{"formula": "tetragonal NiZnGe", "sg": "P4/nmm", "xc": "SG4", "remark": "without LO-TO splitting", "highest optical phonon frequency at Γ [cm^-1]": 246}
{"formula": "orthorhombic CdPbSnSe2Te", "sg": "Imm2", "xc": "DFT-HSE06", "cell volume per atom [Å^3/atom]": 28.4}
{"formula": "hexagonal NaCdP", "sg": "P6_3/mmc", "xc": "vdW-DF3-opt1", "G_VRH [GPa]": 19.77, "E_Hill [GPa]": 50.18, "elastic modulus C11 [GPa]": 113.5, "elastic modulus C12 [GPa]": 60.62, "elastic modulus C13 [GPa]": 17.28}
{"formula": "trigonal ordered VS0.5Te1.5", "sg": "P-3m1", "xc": "rVV10", "lowest Γ-point phonon frequency excluding acoustic modes (imaginary reported as negative) [cm^-1]": 13.28}
{"formula": "MgRh2Ga", "sg": "Fm-3m", "xc": "DFT-PBEsol", "remark": "without LO-TO splitting", "highest optical phonon frequency at Γ [cm^-1]": 330}
{"formula": "cubic LiZrPtGa", "sg": "F-43m", "case": "(001) biaxial strain, ε = +4.5%", "xc": "SCAN+rVV10", "calculated direct gap Eg,dir [eV]": 1.807}
{"formula": "orthorhombic Si2CN4", "sg": "Aea2", "case": "(001) biaxial strain, ε = +1%", "xc": "DFT-PBEsol", "remark": "without LO-TO splitting", "highest optical phonon frequency at Γ [cm^-1]": 2273}
{"formula": "monoclinic As3PTe6", "sg": "Cm", "xc": "PET-MAD-S 1.6+D3(BJ) (machine-learned potential)", "cell volume per atom [Å^3/atom]": 28.8}
{"formula": "tetragonal TaGa2", "sg": "P4/mmm", "xc": "PET-OMat-S (machine-learned potential)", "cell volume per atom [Å^3/atom]": 20.9}
{"formula": "trigonal CdSnSeO6", "sg": "P312", "xc": "MACE-MPA-0 (machine-learned potential)", "elastic modulus C44 [GPa]": 27.06, "ν_VRH": 0.329, "longitudinal wave velocity of the polycrystalline aggregate [km s⁻¹]": 5.261, "polycrystalline shear wave velocity [km s⁻¹]": 2.654, "elastic Debye temperature θD [K]": 379.9}
{"formula": "monoclinic K2SrNi2S4", "sg": "C2/m", "xc": "MACE-MPA-0 (machine-learned potential)", "heat of formation [eV atom⁻¹]": -0.96}
{"formula": "Pt3Ga", "sg": "Pm-3m", "case": "on the lattice of Pt3Pb", "xc": "DFT-PBEsol", "lowest Γ-point phonon frequency excluding acoustic modes (imaginary reported as negative) [cm^-1]": 43.54}